At the r2SCAN+rVV10 level, the band of the antisymmetric Ga-C stretch of CH3 bonded to Ga (2 modes per cell) at the reacting site after the step Hf-O-H* + GaMe3 → Hf-O-GaMe2* + CH4 (earlier: HfCl4 binds at O-H and loses Cl as HCl, then H2O replaces the grafted group's Cl with OH, releasing HCl (three times)) on α-cristobalite SiO2(101) with 4.9 single silanols per nm² (1.6 nm² cell) (remark: the product may have lower forms; less sure, as it couples to atoms that were held) shows a contribution of the assigned motion to the band of 48 %.